DFT results

| compound | functional | result |
|---|---|---|
| MgTe(10-10)/Zr3GeO8(001) | r2SCAN+rVV10 | work of separation 0.626 J/m2; shortest interatomic distance across the interface 2.03 Å; interfacial dipole shift 0.823 eV |
| Ti3AlC2(0001)/cubic TaN(100) | r2SCAN+rVV10 | work of separation 3.79 J/m2; shortest interatomic distance across the interface 2.03 Å; work function difference (Ti3AlC2 minus TaN) 1.73 eV |